CSiSn (space group Imm2, orthorhombic) by DFT (r2SCAN) -> calculated band gap 0.0 eV
Mo4Al (space group I4/m) by DFT-PBEsol -> calculated band gap 0.0 eV
ordered Sn0.125Ge0.875AsSe (space group P2, monoclinic) by r²SCAN+D3(BJ) -> calculated band gap 1.8 eV
C2Hf4SZn (space group P-6m2, hexagonal) by HISS -> calculated band gap 0.0 eV
CuRhAl2 (space group P4/mmm) by HISS -> calculated band gap 0.0 eV
diiron silicide (space group P-3m1, trigonal), ε_biax = +1% in the (0001) plane, all other strains zero by HISS -> calculated band gap 0.0 eV
CdCl3Fr (space group Pm-3m, cubic), applied [110]–[001] shear of +0.75% by r²SCAN+SOC -> calculated band gap 2.4 eV
AlGaIn4P4Sb2 (space group P1, triclinic), lattice fixed to that of In4AlGaAs4Sb2 by TASK -> calculated band gap 0.7 eV
GaInSTe2 (space group Cc, monoclinic), ε_biax = -1.5% in the (001) plane, all other strains zero by hybrid DFT (HSE06) -> calculated band gap 2.1 eV
TaHfMo4 (space group P-3m1) by hybrid DFT (HSE06) -> calculated band gap 0.0 eV
stannite Ag2CoS4Sn, ε_biax = +1.6% in the (100) plane, all other strains zero by hybrid DFT (HSE06) -> calculated band gap 1.5 eV
tetragonal yttrium dicarbide, [110] axis strained uniaxially by +1% by hybrid DFT (HSE06) -> calculated band gap 0.0 eV [measured: unstrained YC2 (CaC2 type (C11a), body-centred tetragonal, I4/mmm): band gap 0 eV (a metal, no gap)]